Calculated properties

Task: estimate the r2SCAN result for RuNi$_{2}$Pt$_{3}$ (No. 38) (remark: doubtful: a missing or small moment may come from starting with too little spin, or none).
Answer: ΔH$_{mix}$ relative to RuNi$_{5}$ (Amm2) and RuPt$_{5}$ (Amm2) -107.3 meV per atom